{"compound": "BaPtP", "space_group": "P213", "system": "tellurium incorporated on the phosphorus sublattice (Te_P), substituted fraction x = 1/8", "method": "r2SCAN+rVV10", "average DOS within approximately ±0.4 eV of the Fermi level [states/eV per atom]": 0.389}
{"compound": "LaCoSi", "space_group": "P4/nmm", "system": "neutral hydrogen interstitial defect (H_i), 24-site supercell", "method": "DFT-r2SCAN", "average DOS within approximately ±0.4 eV of the Fermi level [states/eV per atom]": 0.541, "degree of spin polarisation around E_F [%]": 23.86, "maximum site-projected spin moment [μ_B]": 0.585}
{"compound": "covellite CuS", "space_group": "P63/mmc", "method": "WC", "average DOS within approximately ±0.4 eV of the Fermi level [states/eV per atom]": 0.304}
{"compound": "TiNbGe4", "space_group": "Amm2", "system": "neutral C interstitial, 30-atom cell", "method": "DFT-PBE", "average DOS within approximately ±0.4 eV of the Fermi level [states/eV per atom]": 0.506}
{"compound": "NiSi2", "space_group": "Fm-3m", "system": "iron incorporated on the nickel sublattice (Fe_Ni), substituted fraction x = 1/8", "method": "DFT-r2SCAN", "average DOS within approximately ±0.4 eV of the Fermi level [states/eV per atom]": 0.186}
{"compound": "ordered W0.5Mo0.5", "space_group": "Pmmm", "system": "zirconium incorporated on the tungsten sublattice (Zr_W) (next to 4 Mo and 4 W), Zr doping level: 12.5%", "method": "WC", "average DOS within approximately ±0.4 eV of the Fermi level [states/eV per atom]": 0.507}
{"compound": "SrPbZrNbO6", "space_group": "P2/m", "method": "DFT-PBEsol", "average DOS within approximately ±0.4 eV of the Fermi level [states/eV per atom]": 0.280}
{"compound": "O'3-NaNiO2", "system": "nitrogen incorporated on the oxygen sublattice (N_O), N doping level: 25%", "method": "DFT-r2SCAN", "average DOS within approximately ±0.4 eV of the Fermi level [states/eV per atom]": 0.092, "degree of spin polarisation around E_F [%]": 96.26, "total magnetic moment per cell [μ_B]": 1, "maximum site-projected spin moment [μ_B]": 0.843}